Calculations on BeS in P42/mnm, No. 136 ((001)-plane biaxial strain: +1.5%) with r2SCAN yield a strain normal to the (001) plane of -0.741 %. Calculations on BeHg3S4 in I-42m, No. 121 ((001)-plane biaxial strain: -1%) with HSE06 yield a strain normal to the (001) plane of 1.296 %. Calculations on La3ZnIn2 in P4/mmm (+0.75% biaxial strain in the (001) plane) with r2SCAN yield a strain normal to the (001) plane of -0.890 %. Calculations on D022 VNi3 in I4/mmm, No. 139 ((001)-plane biaxial strain: +0.75%) with r2SCAN yield a strain normal to the (001) plane of -0.801 %. Calculations on GeSiC2 in P-4m2, No. 115 ((001)-plane biaxial strain: +2%) with r2SCAN yield a strain normal to the (001) plane of -1.353 %. Calculations on Al3PAs2 in I-4m2, No. 119 ((001)-plane biaxial strain: +2%) with r2SCAN yield a strain normal to the (001) plane of -1.972 %. With HSE06, we obtain for Sc2GaAlN4 in P4/mmm, No. 123 ((001)-plane biaxial strain: -2.4%) a strain normal to the (001) plane of 1.872 %. With r2SCAN, we obtain for Mg5SeTe4 in I-4m2, No. 119 ((001)-plane biaxial strain: -1%) a strain normal to the (001) plane of 1.360 %. With r2SCAN, we obtain for Sr2Ir2AlSi in P4mm (-1.5% biaxial strain in the (001) plane) a strain normal to the (001) plane of 2.810 %. Calculations on YFe2Ga2C in P4/mmm (-3% biaxial strain in the (001) plane) with r2SCAN yield a strain normal to the (001) plane of 2.362 %. Calculations on InGa2AlSb4 in P-42m, No. 111 ((001)-plane biaxial strain: +2%) with HSE06 yield a strain normal to the (001) plane of -1.828 %. With r2SCAN, we obtain for rutile RuO2 ((001)-plane biaxial strain: -2.25%) a strain normal to the (001) plane of 1.619 %. With r2SCAN, we obtain for Na3H2At in I4/mmm, No. 139 ((001)-plane biaxial strain: +2%) a strain normal to the (001) plane of -0.709 %. With r2SCAN, we obtain for HgZnTe2 in P-4m2 (-1.5% biaxial strain in the (001) plane) a strain normal to the (001) plane of 1.776 %. With r2SCAN, we obtain for stannite Cu2ZnGeSe4 ((001)-plane biaxial strain: -2%) a strain normal to the (001) plane of 2.390 %. With r2SCAN, we obtain for FePd in I41/amd, No. 141 ((001)-plane biaxial strain: -0.5%) a strain normal to the (001) plane of 0.682 %. With r2SCAN, we obtain for Co4Rh in I4/m, No. 87 ((001)-plane biaxial strain: +1%) a strain normal to the (001) plane of -1.309 %. Calculations on Li2TlAlSe4 in I-4, No. 82 ((001)-plane biaxial strain: -3%) with r2SCAN yield a strain normal to the (001) plane of 3.527 %. Calculations on YSc2InN4 in I-4m2, No. 119 ((001)-plane biaxial strain: -2.4%) with r2SCAN yield a strain normal to the (001) plane of 1.762 %. With r2SCAN, we obtain for scheelite-type ZrGeO4 ((001)-plane biaxial strain: +3%) a strain normal to the (001) plane of -2.465 %. With r2SCAN, we obtain for CuAl2-type Ta2Ni in I4/mcm, No. 140 ((001)-plane biaxial strain: +1.5%) a strain normal to the (001) plane of -1.008 %. With PBEsol, we obtain for B2NP in P-4m2 (+1.6% biaxial strain in the (001) plane) a strain normal to the (001) plane of -0.754 %. Calculations on Zr2PdSb3 in P-4m2, No. 115 ((001)-plane biaxial strain: +3%) with r2SCAN yield a strain normal to the (001) plane of -2.541 %. With r2SCAN, we obtain for SnGeSi6 in P-42m, No. 111 ((001)-plane biaxial strain: +2.4%) a strain normal to the (001) plane of -1.835 %.